Computed values

We ran DFT-r2SCAN on lithium thioantimonate [Pmn2<sub>1</sub>, orthorhombic] and found that its calculated E<sub>gap</sub> is 2.64 eV.
When La<sub>2</sub>Te [R-3m, rhombohedral] (wavelength: 633, thickness: 10) is calculated with PBEsol, from the optical spectrum, the plasma frequency of the conduction electrons is 2.28 eV.
When PtSnTe [P2<sub>1</sub>3, cubic] is calculated with DFT-HSE06, the calculated E<sub>gap</sub> is 0.25 eV.
We ran DFT-r2SCAN on HoRhGe [Pnma] and found that its volume is 18.4 Å³/atom.
We ran DFT-r2SCAN on CoFe<sub>8</sub> [R-3, rhombohedral] and found that its K<sub>0</sub> is 180 GPa.
We ran r²SCAN+rVV10 on AuGaS<sub>3</sub>Zn [P1, triclinic] and found that its enthalpy of formation is -0.60 eV atom⁻¹.
We ran DFT-PBEsol on Ga3Te [R-3m] and found that its total magnetic moment per atom is 0.00 μB/atom.
When LiCa4In3 [R-3m] is calculated with DFT-r2SCAN, the electron-phonon resistivity at 300 K is 38.8 μΩ-cm.
When La<sub>2</sub>PtSi<sub>2</sub> [C2/m, monoclinic] is calculated with DFT-r2SCAN, the density is 7.55 g/cm^3, the decomposition energy ΔE<sub>d</sub> (compound minus competing phases) is 70 meV per atom, the E<sub>coh</sub> is 5.59 eV atom⁻¹ and the electronic DOS g(E<sub>F</sub>) is 0.59 per eV per atom.
When alpha-Ga<sub>4</sub>GeO<sub>8</sub> is calculated with Boltzmann equation in the hybrid HSE06, the ratio of coherences' conductivity κ<sub>C</sub> to total lattice thermal conductivity at 300 K (Boltzmann equation, HSE06) is 2.58 %, the max-to-min anisotropy ratio of the phonon thermal conductivity at 300 K from HSE06 BTE calculations is 2.41, the lowest directional lattice thermal conductivity at 300 K from the Boltzmann transport equation with HSE06 is 9.18 W m⁻¹ K⁻¹, the HSE06 mean relative line width of the phonon modes at 300 K from the Peierls-Boltzmann equation is 1.46 % and the HSE06 lattice thermal conductivity κ<sub>lat</sub> at 300 K, averaged over x, y and z is 14.9 W m⁻¹ K⁻¹.
When the (02-21) surface of Ti6Ga2N [P-3m1] is calculated with DFT-r2SCAN, the specific surface energy is 2.06 J/m2.
When Ba3Hf2O7 [I4/mmm] is calculated with AMSET without the carriers' screening of phonons (r²SCAN's bands fitted to HSE06's, with spin-orbit coupling), the AMSET-calculated electron mobility μ<sub>e</sub> at 900 K is 3 cm2/V·s, the peak n-type thermoelectric power factor S²σ at 900 K from AMSET is 6.3 μW/(cm K²), the thermoelectric power from AMSET for 10¹⁹ electrons/cm³ at 900 K is -476 μV K⁻¹, the ZT at optimal n-type doping (T = 900 K, assumed κ<sub>L</sub>) is 0.39, the μ<sub>e</sub> (AMSET, 900 K, second-best axis) is 4 cm2/V·s and the polar optical phonon scattering rate of electrons in the pure crystal at 900 K is 703.0 per ps.
We ran r²SCAN+rVV10, without spin-orbit coupling, at 300 K on Cd<sub>5</sub>SeTe<sub>4</sub> [I-4, tetragonal] and found that its conduction-band density of states effective mass is 0.09 m0 and its hole DOS mass is 1.57 m0.
We ran r²SCAN+rVV10 on the AgErTe<sub>2</sub>(01-11) surface [P3m1, trigonal] (remark: may be polar) and found that its specific surface energy is 0.45 J/m2.
When chalcopyrite copper aluminum telluride (temperature: 900, bands: hse06, doping: 19) is calculated with Boltzmann transport at a constant relaxation time (r²SCAN's bands fitted to HSE06's, with spin-orbit coupling), the n-type Seebeck coefficient S (10¹⁹ cm⁻³, 900 K, CRTA) is -511 μV K⁻¹, the electron conductivity effective mass at 900 K and a carrier concentration of 10¹⁹ cm⁻³ is 0.45 m0, the Fermi surface complexity factor at an electron concentration of 10¹⁹ cm⁻³ and 900 K is 7.8, the peak thermoelectric power factor (PF) for electrons at 900 K with a constant relaxation time of 10 fs is 122.6 μW/(cm K²), the peak thermoelectric power factor (PF) for electrons along the most favorable axis at 900 K with a constant relaxation time of 10 fs is 134.6 μW/(cm K²) and the n-type power factor anisotropy at 900 K (best-axis peak over worst-axis value at the same doping) is 1.4.
When γ-trititanium pentoxide [C2/c, monoclinic] is calculated with r²SCAN+DMFT at 600 K with no U on the anions, paramagnetic, from the conductivity under 0.5 eV, the DMFT plasma frequency from the optical conductivity below 0.5 eV is 2.63 eV.
When calcium metavanadate [C2/m, monoclinic] is calculated with r²SCANh, the volume is 14.1 Å³/atom.
When rock-salt InAs [Fm-3m] is calculated with linear response in r²SCAN, the λ is 1.12.
We ran DFT-r2SCAN on CoCuSc<sub>2</sub>Sn<sub>2</sub> [P-4m2, tetragonal] and found that its largest local moment is 1.58 μ_B, its magnetisation μ<sub>0M</sub> is 0.00 T, its spin polarization ratio at the Fermi energy (absolute value) is 0.00 % and its energy advantage of parallel spin alignment over the best alternative arrangement is -21 meV per magnetic atom.
When I-copper tungsten sulfide [I-42m, tetragonal] is calculated with an optimally tuned hybrid (PBE-based), the tuned short-range exact-exchange admixture is 21.5 % and the second central moment of the Wannier function used in the tuning procedure is 2.38 Å².
We ran r²SCAN+rVV10 on CaGeSe<sub>2</sub> [P4/mmm, tetragonal] and found that its volume is 24.0 Å³/atom.
We ran DFT-r2SCAN on the (100) surface of Zr2Ni2P3 [C2/m] (no spin) and found that its specific surface energy is 1.16 J/m2.
When Sc5Ti3N8 [R-3m] is calculated with DFT-r2SCAN, the volume is 10.5 Å³/atom.
When GeMgMn [P4/nmm, tetragonal] is calculated with DFT-r2SCAN, the density is 4.80 g/cm^3, the decomposition energy ΔE<sub>d</sub> (compound minus competing phases) is -36 meV per atom, the E<sub>coh</sub> is 3.24 eV atom⁻¹ and the electronic DOS g(E<sub>F</sub>) is 0.29 per eV per atom.